Calculated properties

AlSb (F-43m) with Te on 6.25% of the Sb sites (1.1×10²¹ cm⁻³), periodic array of neutral dopants, at the undoped r2SCAN+rVV10 lattice, no spin-orbit coupling by r2SCAN meta-GGA (remark: not checked against measurements) => L-valley offset from the conduction band edge in the undoped material 0.229 eV, change with doping in the height of the L valley above the conduction band edge -0.025 eV, undoped-host Γ-valley offset E<sub>Γ</sub> − E<sub>c</sub> 0.626 eV, change in Γ-valley energy upon doping, measured from the conduction band edge -0.099 eV
Be-substituted GaSb (F-43m, Ga-site dopant fraction 6.25%, dopant concentration 1.1×10²¹ cm⁻³), regular array of uncharged dopant atoms, r2SCAN+rVV10-optimized cell of the undoped host, spin-orbit effects omitted by LAK on r2SCAN geometries (remark: not checked against measurements) => L-valley offset from the conduction band edge in the undoped material 0.132 eV, change with doping in the height of the L valley above the conduction band edge -0.059 eV, E<sub>Δ</sub> − E<sub>CBM</sub> (undoped, valley at k = 0.81 k<sub>X</sub>) 0.467 eV, doping-induced shift of the conduction band valley at 0.81 of the way from Γ to X relative to the band edge -0.087 eV
P-substituted ZnTe (F-43m, Te-site dopant fraction 6.25%, dopant concentration 1.1×10²¹ cm⁻³), regular array of uncharged dopant atoms, r2SCAN+rVV10-optimized cell of the undoped host, spin-orbit effects omitted by TASK on r2SCAN geometries (remark: not checked against measurements) => L-valley offset from the conduction band edge in the undoped material 0.263 eV, change with doping in the height of the L valley above the conduction band edge 0.024 eV
germanium-doped GaSb (F-43m) with a dopant concentration of 2.7×10²⁰ atoms/cm³ (1.56% of the gallium replaced), regular array of uncharged dopant atoms, r2SCAN+rVV10-optimized cell of the undoped host, spin-orbit effects omitted by TASK on r2SCAN geometries (remark: not checked against measurements) => L-valley offset from the conduction band edge in the undoped material 0.217 eV, E<sub>Δ</sub> − E<sub>CBM</sub> (undoped, valley at k = 0.81 k<sub>X</sub>) 0.670 eV